Computed values

crystal, space group, theory, ΔH_f [eV atom⁻¹]
Mo₂WO₉, P3̄m1, DFT (PBE), -1.97
Na₃In₂CoO₆, C2/m, DFT (PBEsol), -1.55